{"compound": "Ba3SrPtBi2", "space_group": "Immm", "method": "r²SCAN+rVV10", "a-axis hole mass mh,a [m0]": 0.64, "effective mass of holes in the c direction [m0]": 0.95, "hole effective mass along b [m0]": 3.0}
{"compound": "BaMn2O7Si2", "space_group": "C2/c", "method": "r²SCAN+U", "hole mass mh at 2 degrees from [10−1] [m0]": 16, "hole effective mass along b [m0]": 32}
{"compound": "K3MnSc2S6", "space_group": "C2/m", "method": "r²SCAN", "a-axis hole mass mh,a [m0]": 3.4, "hole effective mass along b [m0]": 16}
{"compound": "Na2NiV2O4F6·2H2O", "space_group": "P21/c", "method": "r²SCAN+U", "hole effective mass along b [m0]": 1.9, "a-axis hole mass mh,a [m0]": 8.6}